HSE06 run on RbAcHgO₃ (No. 11) finished: theoretical minimum direct band gap = 3.93 eV, theoretical band gap with SOC = 3.64 eV, theoretical minimum direct band gap with spin-orbit coupling = 3.68 eV
r2SCAN with spin–orbit coupling run on C₉H₉NO₅S (No. 2) finished: spin splitting of the valence band = 0.00 meV, k-linear spin-splitting coefficient of the valence band = 0.00 eV Å, spin splitting of the conduction band = 0.00 meV, coefficient α of the linear-in-k spin splitting in the conduction band = 0.00 eV Å